Calculated properties

We ran DFT-HSE06 on zinc incorporated on the lithium sublattice (ZnLi) in Li₂O in Fm3̄m and found that its (+/0) charge transition level above the VBM is 5.62 eV, its (+/0) charge transition level below the CBM is 1.04 eV, its (0/−) charge transition level above the VBM is 5.94 eV and its (0/−) charge transition level below the CBM is 0.71 eV. We ran r2SCAN with HSE06 band edges on zirconium incorporated on the scandium sublattice (Zr(Sc)) in scheelite ScVO₄ (remark: further charges may be stable) and found that its spectral width of the emission at room temperature (h⁺ capture, initial q = 0) is 0.60 eV.